According to an independent-particle absorption spectrum (r2SCAN+rVV10, shifted to HSE06's gap), ZnAl3ZrN5 [R3m] has an independent-particle electronic dielectric constant of 5.38, a static birefringence Δn (IPA) of 0.040, a long-wavelength refractive index (IPA) of 2.32, a variation of the optical absorption onset with polarisation of 0.01 eV and a calculated absorption onset offset E_onset − Eg of 1.14 eV.